Computed values

Within r2SCAN+rVV10//rev-vdW-DF2, the reaction Mo(CH2CHCH2)Cp(CO)2* → MoCp(CO)2* + CH2CHCH2* on Mo(110) precovered with 9.1 CO per nm² (1.75 nm² cell) (remark: the same calculation in rev-vdW-DF2 missed its lab check on clean surfaces' barriers; the barrier may be far too high, as the path may not begin at the reactant's lowest pose) is found to have an activation barrier relative to the adsorbed reactant of 1.09 eV.